WC run on LaCuGe (P-6m2, #187) finished: V/N = 21.3 A^3/atom
hybrid DFT (HSE06) run on Ag5F4I (I4/m, #87), (001) in-plane biaxial strain of +2.25% finished: V/N = 18.4 A^3/atom
DFT (r2SCAN) run on BaIn6Pb2 (P4/mmm, #123) (remark: doubtful: the k-mesh, or the interpolation on it, may be too coarse) finished: length of lattice vector a = 4.762 Å, c-axis lattice parameter = 12.07 Å
DFT-LDA run on Sc3InN4 (Pm-3m, #221), +2% biaxial (001) strain at constant perpendicular cell length finished: E_strained − E_unstrained = 13.74 meV atom⁻¹, avg. in-plane stress (+ = tension) = 9.208 GPa
DFT-LDA run on CaMgSi2P4 (I-4, #82) finished: directional harmonic mean hole mass ⟨1/m_h*⟩⁻¹ = 0.461 m0
DFT (r2SCAN) run on Cu2Fe5Pd (Imm2, #44) (remark: doubtful: it includes the strain energy of another functional's geometry) finished: heat of formation = 0.15 eV atom⁻¹
HSE12s run on LiMgAg2Au3 (C2, #5) finished: V/N = 18.8 A^3/atom
hybrid DFT (HSE06) run on Y2OsPt3Si4 (P-4m2, #115), +2.4% biaxial (001) strain at constant perpendicular cell length finished: calculated energy band gap = 0.00 eV
DFT (PBEsol) run on AgCoS2 (P63/mmc) finished: median optical transition energy E_med = 2.159 eV
DFT (PBEsol) run on Zr2Co2Li (Immm, #71), ε_[010] = -2%, uniaxial finished: calculated energy band gap = 0.00 eV
PET-OMat-S (machine-learned potential) run on Rh4P4Se3S (R3, #146) finished: V/N = 16.3 A^3/atom
DFT (PBEsol) run on IrAsTe (Pca2_1, #29) finished: bulk modulus B = 157 GPa
DFT (PBEsol) run on CaCoIn (Pnma), at 1 GPa finished: V/N = 19.8 A^3/atom
optPBE-vdW run on SrLiSb (P6_3/mmc, #194) finished: bulk modulus B = 34 GPa
DFT (PBEsol) run on Zr3InN (Pm-3m, #221), ε_[001] = -2%, uniaxial finished: V/N = 17.7 A^3/atom
SevenNet-l3i5 (machine-learned potential) run on Nb3CrN3 (Immm, #71) finished: bulk modulus B = 254 GPa